Computed values

LiHgPO₄ in P-42₁m, #113, at 300 K / r2SCAN+rVV10 / median speed (heat carriers along the best direction) 2.1 km/s / median lifetime (heat carriers along the best direction) 7.6 ps
gamma-GeSe in P6₃mc, #186, at 600 K / r2SCAN+rVV10 / median speed (heat carriers along the worst direction) 1.3 km/s / median lifetime (heat carriers along the worst direction) 29 ps
WMoTe₂Se₂ in P3m1, #156, at 600 K / r2SCAN+rVV10 / median speed (heat carriers along the best direction) 2.1 km/s / median lifetime (heat carriers along the best direction) 19 ps
La2AgP2O in C2/m, at 300 K / r2SCAN / median speed (heat carriers along the best direction) 1.8 km/s / median lifetime (heat carriers along the best direction) 9.5 ps
calcium tin phosphide Ca₅Sn₂P₆ in Pbam, #55, at 300 K / r2SCAN / median speed (heat carriers along the best direction) 1.9 km/s / median lifetime (heat carriers along the best direction) 4.7 ps
yttrium indium bromide YInBr₆ in C2, #5, at 300 K / r2SCAN+rVV10 / median speed (heat carriers along the worst direction) 0.88 km/s / median lifetime (heat carriers along the worst direction) 13 ps
Ba₂HOAt in C2/m, #12, at 600 K / r2SCAN+rVV10 / median speed (heat carriers along the worst direction) 1.1 km/s / median lifetime (heat carriers along the worst direction) 4.9 ps
NiMn2O8 in P-3, at 300 K / r2SCAN+U+rVV10 / median speed (heat carriers along the worst direction) 1.5 km/s / median lifetime (heat carriers along the worst direction) 10 ps
calcium gallium phosphide Ca₃Ga₂P₄ in Pnnm, #58, at 300 K / r2SCAN / median speed (heat carriers along the worst direction) 2.2 km/s / median lifetime (heat carriers along the worst direction) 13 ps
potassium barium tantalum oxide K₂BaTa₂O₇ in I4/mmm, #139, at 300 K / r2SCAN / median speed (heat carriers along the best direction) 2.3 km/s / median lifetime (heat carriers along the best direction) 4.7 ps
Hf₂Se₃S in Pmn2₁, #31, at 600 K / r2SCAN+rVV10 / median speed (heat carriers along the worst direction) 1.2 km/s / median lifetime (heat carriers along the worst direction) 32 ps
bismuth gallium chromium sulfide BiGaCr₂S₆ in P2₁/m, #11, at 600 K / r2SCAN / median speed (heat carriers along the worst direction) 1.8 km/s / median lifetime (heat carriers along the worst direction) 27 ps
cobalt niobium sulfide CoNb₂S₆ in P-1, #2, at 300 K / r2SCAN+rVV10 / median speed (heat carriers along the best direction) 2.6 km/s / median lifetime (heat carriers along the best direction) 8.9 ps
BaGdCuTe3 in Cmcm, at 300 K / r2SCAN+rVV10 / median speed (heat carriers along the best direction) 1.4 km/s / median lifetime (heat carriers along the best direction) 11 ps
cesium yttrium zinc selenide CsYZnSe₃ in Cmcm, #63, at 300 K / r2SCAN+rVV10 / median speed (heat carriers along the best direction) 1.4 km/s / median lifetime (heat carriers along the best direction) 8.5 ps
potassium iron sulfide KFe₂S₃ in Cmcm, #63, at 300 K / r2SCAN / median speed (heat carriers along the best direction) 2.3 km/s / median lifetime (heat carriers along the best direction) 1.9 ps
barium bismuth indium sulfide Ba₂BiInS₅ in Cmc2₁, #36, at 300 K / r2SCAN+rVV10 / median speed (heat carriers along the best direction) 1.4 km/s / median lifetime (heat carriers along the best direction) 8.7 ps
praseodymium tin sulfide Pr₂SnS₅ in Pbam, #55, at 600 K / r2SCAN / median speed (heat carriers along the worst direction) 1.6 km/s / median lifetime (heat carriers along the worst direction) 2.2 ps
strontium gallium sulfide SrGa₂S₄ in I422, #97, at 300 K / r2SCAN / median speed (heat carriers along the worst direction) 1.6 km/s / median lifetime (heat carriers along the worst direction) 9.5 ps
Pb₂OClF in Cmme, #67, at 300 K / r2SCAN / median speed (heat carriers along the best direction) 1.4 km/s / median lifetime (heat carriers along the best direction) 5.1 ps
Sr₂NCl in R-3m, #166, at 300 K / r2SCAN / median speed (heat carriers along the best direction) 1.8 km/s / median lifetime (heat carriers along the best direction) 5.5 ps
potassium cerium yttrium selenide K₃CeY₂Se₆ in C2/m, #12, at 600 K / r2SCAN+rVV10 / median speed (heat carriers along the best direction) 1.5 km/s / median lifetime (heat carriers along the best direction) 5.1 ps
strontium palladium oxide SrPd₄O₈ in R-3m, #166, at 600 K / r2SCAN / median speed (heat carriers along the best direction) 2.2 km/s / median lifetime (heat carriers along the best direction) 3.2 ps
BaGeN₂ in Cmce, #64, at 300 K / r2SCAN / median speed (heat carriers along the worst direction) 1.8 km/s / median lifetime (heat carriers along the worst direction) 8.8 ps